DFT results

When gallium-site lithium paired with gallium-site iron in wurtzite gallium nitride (-1 charge state, spin-3, near-Cs symmetry) is calculated with hybrid DFT (HSE06) (remark: a state with opposed spins is lower; not HSE06's ground state), the summed spin population Σρ(Fe) is 4.11 electrons, the summed spin population Σρ(Ga) is 0.09 electrons, the summed spin population Σρ(Li) is 0.03 electrons and the summed spin population Σρ(N) is 1.77 electrons.